Computed values

* bare GaN(10-10), C atom (in C6O5W; bonded to O and W, and to N of the surface) of reacted W(CO)6 (split into C6O5W (on Ga and N) and O (on Ga)), coverage 1.01 per nm²: r2SCAN+rVV10 (remark: other products may be lower) carbon–oxygen bond length 1.27 Å, carbon–tungsten bond length 2.24 Å, C–N(surf) bond length 1.41 Å, z − z(top heavy atom of the adsorbate-free surface) 1.3 Å
* GaS/PtSSe van der Waals heterostructure with GaS below and PtSSe above, AbbA CbA stacked, PtSSe sequence S-Pt-Se from the bottom, registry given bottom first, anions in caps, strained to a shared lattice constant a: r2SCAN+rVV10 (remark: not checked against measurements) stacking energy relative to AbbA BaC -3.85 meV per unit cell, vertical distance between the nearest atomic planes of adjacent layers 2.991 Å, potential step (top vacuum minus bottom vacuum) 521.1 mV, wavenumber of the rigid-layer shear mode 18.3 1/cm, wavenumber of the rigid-layer breathing mode 26.6 1/cm, 2D electron density lost by the bottom layer to the top layer 6.17 ×10¹² cm⁻²
* SiMe3(NHSiMe3) adsorbed on a free monolayer of WSe2, molecular adsorption, coverage 0.66 nm⁻²: ωB97M-V//r2SCAN+rVV10 (remark: not checked against measurements) adsorption energy E$_{ads}$ (negative = exothermic) -0.66 eV
* the first intermediate in the aqueous cleavage of the Si-O bond of Si(OSiH3)F2-OSiH3 (a cluster model of SiO2) by water, 2 further explicit waters, in pure water, associative path; at this point: adduct: B3LYP-D4/C-PCM distance between the central Si and the leaving O 1.646 Å
* 8-formula-unit perovskite SrHfO$_{3}$ cell containing 1 In in place of Hf and 1 H on interstitial sites, lowest-energy configuration found, zero stress, space group P1, pseudocubic axes with a ≤ b ≤ c: PBEsol (remark: the same calculation in r2SCAN+rVV10 missed its lab check) soft-mode frequency along the a axis 230 1/cm, frequency of the b-polarised soft phonon 200 1/cm, wavenumber of the soft transverse optical phonon polarised along c 186 1/cm, soft-mode share of the a-axis lattice permittivity 0.12, soft-mode fraction of the ionic dielectric constant along b 0.18, proportion of the ionic dielectric response along c arising from the soft phonon 0.23
* the gas-phase oxygen transfer RhH(CO)3 + N2O → RhH(O)(CO)3 + N2: r2SCAN-D4//ωB97X-D3(BJ) (remark: the same calculation in ωB97M-V missed its lab check on activation energies; part of the path wasn't followed, so the barrier may be higher; a far lower saddle may exist) enthalpic barrier at 298 K from infinitely separated reactants along the singlet reaction path 184.1 kJ/mol
* pentatitanium trisilicide (Ti$_{5}$Si$_{3}$) [P6$_{3}$/mcm], Cr$_{i}$ diffusion: optB86b-vdW on r2SCAN geometries (remark: not checked against measurements; too small to resolve in some methods) diffusion barrier along [001] 0.08 eV, migration barrier in all three dimensions 2.10 eV
* substitutional F on the O site in amorphous In-Zn-O (In:Zn = 1:3), O site originally coordinated by two Zn at 1.99 and 2.02 Å and two In at 2.13 and 2.30 Å: HISS (remark: a learned potential made the glass; not checked against measurements; one site in one model; includes a lasting rearrangement of the glass) Fermi level, counted upwards from the conduction band minimum, at which the ion takes two electrons and parts into a neutral O vacancy and a distant ion (charge +1) 0.72 eV